DFT-r2SCAN predicts that Co on Ti's site in cubic SrTiO3 in Pm-3m has a m_loc(Co), q = +2, PAW-sphere projection of 1.61 Bohr magnetons, a m_loc(Co), q = +1, PAW-sphere projection of 1.38 Bohr magnetons, a m_loc(Co), q = 0, PAW-sphere projection of 0.88 Bohr magnetons, a m_loc(Co), q = -2, PAW-sphere projection of 2.66 Bohr magnetons and a m_loc(Co), q = -3, PAW-sphere projection of 2.35 Bohr magnetons.
DFT-r2SCAN gives Co incorporated on the Mg sublattice in magnesium aluminate spinel in No. 227 a m_loc(Co), q = 0, PAW-sphere projection of 2.64 Bohr magnetons and a m_loc(Co), q = -1, PAW-sphere projection of 1.87 Bohr magnetons.
DFT-r2SCAN predicts that the Co interstitial in sinoite (disilicon dinitride oxide) (remark: a lower state may be missing) has a m_loc(Co), q = +1, PAW-sphere projection of 1.88 Bohr magnetons, a m_loc(Co), q = 0, PAW-sphere projection of 1.25 Bohr magnetons and a m_loc(Co), q = -2, PAW-sphere projection of 0.85 Bohr magnetons.
DFT-r2SCAN gives the Co interstitial in InAl7N8 in No. 8 (an ordered alloy) (remark: a lower state may be missing) a m_loc(Co), q = +1, PAW-sphere projection of 1.76 Bohr magnetons and a m_loc(Co), q = 0, PAW-sphere projection of 0.92 Bohr magnetons.